r2SCAN gives monoclinic Zr2V3Si4 (P2_1/c) an elastic shear modulus of 123 GPa and a modulus of elasticity in tension of 299 GPa.
r2SCAN gives orthorhombic La5Tl2Bi2 (Cmce) an elastic shear modulus of 20 GPa and a modulus of elasticity in tension of 52 GPa.